First-principles data

Crystal, Symmetry, Theory, Eg^dir − Eg (DD-r2SCANH) [eV]
HgZnSn2P4, I-4, DD-r2SCANH with spin-orbit coupling, 0.00
CsRbPt, "P63/mmc, #194", DD-r2SCANH with spin-orbit coupling, 0.16